Computed values

With PET-OMat-S (machine-learned potential), we obtain for hexagonal ScZr2Zn6 [P6/mmm, No. 191] a shear modulus (Hill average) of 55.42 GPa, a Young's modulus (Hill average) of 138.7 GPa, an elastic constant C11 of 190.7 GPa, an elastic constant C12 of 54.54 GPa, an elastic constant C13 of 57.19 GPa and an elastic constant C33 of 130.7 GPa. With PET-OMat-S (machine-learned potential), we obtain for orthorhombic CdPb2S3 [Immm, No. 71] (remark: without LO-TO splitting) a highest zone-center phonon frequency of 219 cm⁻¹. With optB88-vdW, we obtain for Rb2LuSbTe4 [P2/m] (remark: doubtful) a mean electron effective mass of 0.20 electron masses. With PBEsol0, we obtain for trigonal InGa2As2Sb [P3m1, No. 156] (remark: doubtful) a calculated smallest direct gap of 0.229 eV. Calculations on cubic ScNbRuFe [F-43m, No. 216] with HSE06 yield a lowest optical phonon at the zone centre (negative if imaginary) of 201.9 cm⁻¹. Calculations on orthorhombic WPt [Pmma, No. 51] with r²SCAN yield an elastic Debye temperature of 371.6 K. Calculations on Tl2Ga2AlAs5 [R3m] with HSEsol yield a volume of 25.0 Å³ per atom. Calculations on rhombohedral In3Al2P4Bi [R3m, No. 160] with WC yield a calculated band gap of 0.00 eV. Calculations on rhombohedral Zr3Nb3Ir2 [R32, No. 155] with PBEsol yield a bulk modulus of 191 GPa. Calculations on orthorhombic TaMoSi [Cmcm, No. 63] with PBEsol yield a formation energy of -0.38 eV per atom. With PET-OMAD-S+D3(BJ) (machine-learned potential), we obtain for PbBrI [R-3m] (-2% biaxial strain in the (0001) plane) (remark: without LO-TO splitting) a highest zone-center phonon frequency of 142 cm⁻¹. With PBEsol, we obtain for monoclinic Ga3Al2Bi3Sb2 [C2, No. 5] (under biaxial strain of +0.8% in the (001) plane) a volume of 30.8 Å³ per atom.